Calculated properties

compound & symmetry & system & functional & remark & result \\
\hline
Ta$_2$TiZrN$_4$ & Pmm2, orthorhombic & Hf incorporated on the Zr sublattice (Hf$_{\mathrm{Zr}}$), under -1% of biaxial strain in the (001) plane (on the ordered crystal's own axes), 1 in 4 & rev-vdW-DF2 & - & density of electronic states g(E) within roughly 0.4 eV on either side of the Fermi level 0.354 states/eV per atom \\
Pd$_2$Pt$_2$Fe$_{11}$Mn & Amm2, orthorhombic & neutral Mn antisite on the Pd site (Mn$_{\mathrm{Pd}}$), 32-atom cell & optPBE-vdW & doubtful & density of electronic states g(E) within roughly 0.4 eV on either side of the Fermi level 1.237 states/eV per atom; near-E$_F$ spin polarization -26.75 %; total spin moment m$_s$ of the cell 60.34 μB; maximum site-projected spin moment 3.201 μB \\
Cu$_8$Rh & I4/mmm, tetragonal & Li incorporated on the Cu sublattice (Li$_{\mathrm{Cu}}$) (next to 10 Cu and 2 Rh), 1 in 24 & HSEsol & - & density of electronic states g(E) within roughly 0.4 eV on either side of the Fermi level 0.275 states/eV per atom \\
ScY$_3$Mg$_2$ & P4/mmm, tetragonal & neutral Sc antisite on the Mg site (Sc$_{\mathrm{Mg}}$), 54-atom cell & WC & - & density of electronic states g(E) within roughly 0.4 eV on either side of the Fermi level 1.403 states/eV per atom \\
L12 Ir$_3$V & - & Ga incorporated on the Ir sublattice (Ga$_{\mathrm{Ir}}$), 1 in 24 & HSE12s & - & density of electronic states g(E) within roughly 0.4 eV on either side of the Fermi level 0.377 states/eV per atom \\
Cu$_3$Ag$_{17}$ & P1, triclinic & - & r2SCAN meta-GGA & doubtful & density of electronic states g(E) within roughly 0.4 eV on either side of the Fermi level 0.237 states/eV per atom \\
SiSn & P1, triclinic & - & optB88-vdW & - & density of electronic states g(E) within roughly 0.4 eV on either side of the Fermi level 0.086 states/eV per atom \\
Ag$_4$Y$_3$Mg & P4/mmm, tetragonal & Sr incorporated on the Y sublattice (Sr$_{\mathrm{Y}}$) (site 3 of 3), 1 in 12 & GGA-PBEsol & - & density of electronic states g(E) within roughly 0.4 eV on either side of the Fermi level 0.732 states/eV per atom \\
Al$_2$Cu$_3$CoHf$_2$ & P3m1, trigonal & Cd incorporated on the Cu sublattice (Cd$_{\mathrm{Cu}}$) (next to 3 Al, 3 Co, 1 Cu and 4 Hf), 1 in 12 & DFT-LDA & - & density of electronic states g(E) within roughly 0.4 eV on either side of the Fermi level 0.502 states/eV per atom \\
Ca2ZnGa3Al4 & P-4m2 & Cu substituting for Ga (4-fold site), 1 in 12 & DFT-LDA & doubtful & density of electronic states g(E) within roughly 0.4 eV on either side of the Fermi level 0.245 states/eV per atom \\
Rh2PdSb & I4/mmm & Pt substituting for Rh, 1 in 16 & TM & - & density of electronic states g(E) within roughly 0.4 eV on either side of the Fermi level 0.919 states/eV per atom \\
TaHf$_2$S$_3$Te$_3$ & - & Sb incorporated on the Te sublattice (Sb$_{\mathrm{Te}}$) (site 2 of 3) in a sheet, 1 in 9 & HSE06 hybrid DFT & - & density of electronic states g(E) within roughly 0.4 eV on either side of the Fermi level 0.295 states/eV per atom \\